compound & symmetry & system & method & remark & density of states N(E) averaged over approximately EF ± 0.4 eV [states/eV per atom] \\
\hline
titanium telluride TiTe4 & P4/mcc & - & HSE06 hybrid DFT & - & 0.189 \\
Cr3Si-type Mo3Si & - & - & r2SCAN meta-GGA & - & 0.463 \\
Ni2CuAl4 & C2/m & - & DFT-LDA & doubtful & 0.304 \\
ordered In0.8Al0.2P0.2Sb0.8 & R3m & - & r2SCAN meta-GGA & - & 0.041 \\
TaNb2SiC4 & P3m1 & Ta_Si[0] defect, 32 atoms/cell & DFT-LDA & - & 0.407 \\
Hf3Zr4CN6 & P1 & B_N defect (site 1 of 6), 1 out of 12 & mBEEF & - & 0.275 \\
Ba-Hg-In compound Ba2HgIn & Immm & - & SCAN+rVV10 & - & 0.691 \\
La-Ir-Zn compound LaIr3Zn2 & P6/mmm & - & r2SCAN meta-GGA & - & 0.771 \\